* hydroxylated (101) face of α-cristobalite SiO2 with 4.9 OH nm⁻² present as single silanols, band of the Si-O stretch of OH bonded to Si (the lower in wavenumber of 2 such; one mode per cell) at the reacting site after the step O-SiMe3* + ZnEt2 → O-ZnEt* + SiMe3Et (earlier: SiMe3(NMe2) binds at O-H and loses NMe2 as HNMe2), cell area 1.6 nm²: DFT (PBEsol) (remark: not checked against measurements; the product may have lower forms; rough, from few k-points) IR intensity per cell summed over both in-plane directions 180 km/mol